Computed values

trigonal ordered Sc$_{0.5}$Al$_{0.5}$N (P3m1) by PBE0 → computed lowest direct bandgap 5.252 eV
monoclinic InBr$_3$ (P2$_1$/c) by r²SCAN+D3(BJ) → computed lowest direct bandgap 2.970 eV
MoSTe (R3m), at 2 GPa by HSE06@PBE → computed lowest direct bandgap 2.090 eV
CdZnS2 (R3m) by AM05 → computed lowest direct bandgap 1.307 eV
InGaP2 (P3m1) by GW (G₀W₀@PBE) → computed lowest direct bandgap 1.315 eV; vs experiment: Ga0.5In0.5P (alloy, F-43m): band gap = 1.85 eV (direct)
trigonal YScInN$_3$ (P3m1), -1.6% biaxial strain parallel to (10-10) by WC → computed lowest direct bandgap 1.925 eV
C (Fd-3m) by PBE0@PBE → computed lowest direct bandgap 7.641 eV; vs experiment: smallest direct gap = 7.12 eV (diamond, onset of direct absorption, natural diamond, optical absorption)
trigonal Ba$_3$SrTa$_2$O$_9$ (P-3m1) by HSE06@PBE → computed lowest direct bandgap 5.324 eV